Simulation summary

Q: What does r2SCAN+rVV10 give for the (101̄0) face of β-Si₃N₄, initially adsorbate-free, following HBr uptake of 6.8 molecules/nm² (1.32 nm² slab cell) (remark: a rebuilt layer, which a real surface needn't reach)?
A: The mean atoms-in-molecules (AIM) charge by Bader partitioning for added Br with Si coordination number 1 is -0.70 e and the mean bonded Br-Si interatomic distance, added Br attached to 1 Si is 2.240 Å.